Computed values

SnZn3TeSe3 (space group Pm) / PBEsol (remark: doubtful) / harmonic mean of the directional hole effective masses 0.787 m0
CsI4K2Tl (space group P2/m) / r2SCAN+rVV10 (remark: doubtful) / harmonic mean of the directional hole effective masses 1.993 m0
AgO2Y (space group P2/m) / PBEsol / harmonic mean of the directional hole effective masses 1.540 m0
CdLiRbSe2 (space group I-4m2) / M11-L / harmonic mean of the directional hole effective masses 0.926 m0
lithium gallium diselenide (LiGaSe2) (space group P-4m2) / r²SCAN (remark: doubtful) / harmonic mean of the directional hole effective masses 0.526 m0
AlNaS2 (space group I-42d) / PBEsol / harmonic mean of the directional hole effective masses 0.737 m0 / arithmetic mean of the Voigt and Reuss shear moduli 11.80 GPa / Young's modulus (Voigt–Reuss–Hill average) 31.91 GPa / second-order elastic constant C11 81.87 GPa / second-order elastic constant C12 28.92 GPa
Nb2O8SnSr (space group C2/m) / r²SCAN (remark: doubtful) / harmonic mean of the directional hole effective masses 1.700 m0
As6BaSr8 (space group R-3) / PBEsol / harmonic mean of the directional hole effective masses 0.261 m0 / arithmetic mean of the Voigt and Reuss shear moduli 16.99 GPa / Young's modulus (Voigt–Reuss–Hill average) 43.77 GPa / second-order elastic constant C11 67.72 GPa / second-order elastic constant C12 30.02 GPa
AuCs2I (space group R3m) / PBEsol / harmonic mean of the directional hole effective masses 0.775 m0 / arithmetic mean of the Voigt and Reuss shear moduli 4.10 GPa / Young's modulus (Voigt–Reuss–Hill average) 10.79 GPa / second-order elastic constant C11 13.09 GPa / second-order elastic constant C12 7.76 GPa
Ca4Se3Sr2Te3 (space group C2/m) / r²SCAN / harmonic mean of the directional hole effective masses 0.412 m0 / highest Gamma-point phonon wavenumber of the calculated cell 223.1 cm^-1 / mixing enthalpy with respect to Immm SrCa2Te3 and Immm SrCa2Se3 25.47 meV atom⁻¹
SnSi4Ge5 (space group Imm2) / HSE06 / harmonic mean of the directional hole effective masses 0.159 m0
CsZnAs (space group P-6m2) / LAK / harmonic mean of the directional hole effective masses 0.195 m0